Q: What does DFT-HSE06 give for V₃LaO₉ (space group P2₁/m)?
A: The net magnetic moment is 0.0 μB/atom.

Q: What does DFT-r2SCAN give for Cr₃Gd₂O₁₂ (space group Pba2) (remark: the magnetic order is undecided)?
A: The net magnetic moment is 0.0 μB/atom.

Task: estimate the DFT-r2SCAN result for La3AlC (space group Imma).
Answer: net magnetic moment 0.0 μB/atom

Task: estimate the DFT-r2SCAN result for PmCeN₂ (space group Fd-3m) (remark: 4f moments left out; the magnetic order is undecided).
Answer: net magnetic moment 0.1 μB/atom

Task: estimate the DFT-PBEsol result for HfNb4C5 (space group I4/mmm).
Answer: net magnetic moment 0.0 μB/atom

Q: What does DFT-r2SCAN give for AuAg₂F (space group R3m)?
A: The net magnetic moment is 0.0 μB/atom.

Q: What does DFT-r2SCAN give for Be₃ZnO₄ (space group I-42m)?
A: The net magnetic moment is 0.0 μB/atom.

Q: What does r²SCAN+rVV10 give for Al₂NiCsSi (space group P4/nmm)?
A: The net magnetic moment is 0.0 μB/atom.

Task: estimate the DFT-r2SCAN result for Cs₂As₃ (space group Fddd).
Answer: net magnetic moment 0.0 μB/atom

Task: estimate the DFT-r2SCAN result for Cu₄Ni₃CoV₄ (space group P-1).
Answer: net magnetic moment 0.0 μB/atom

Q: What does r²SCAN+rVV10 give for Ac3GeTe2 (space group I4/mmm)?
A: The net magnetic moment is 0.0 μB/atom.

Task: estimate the DFT-r2SCAN result for W₂TiSc (space group P4/nmm).
Answer: net magnetic moment 0.0 μB/atom

Q: What does DFT-r2SCAN give for Ca₃BaTe₄O₁₆ (space group P2)?
A: The net magnetic moment is 0.0 μB/atom.

Q: What does DFT-r2SCAN give for KPa3P4 (space group R-3m)?
A: The net magnetic moment is 0.0 μB/atom.

Task: estimate the DFT-r2SCAN result for ZnBe₃Po₄ (space group P-43m).
Answer: net magnetic moment 0.0 μB/atom

Q: What does DFT-HSE06 give for RhSn10Ge4SbO32 (space group P1)?
A: The net magnetic moment is 0.0 μB/atom.